Calculated properties

DFT (r2SCAN) run on diamond cubic Si (Fd-3m), O migration by the interstitial mechanism, path: the lowest for long-range travel, charge 0 (remark: a doubtful electronic state; a loosely converged saddle) finished: Em = 2.53 eV
RPBE on r2SCAN geometries run on titanium diboride (#191), Co_i migration (remark: not checked against measurements) finished: in-plane migration barrier, (001) plane = 0.23 eV, barrier to long-range 3D migration = 1.71 eV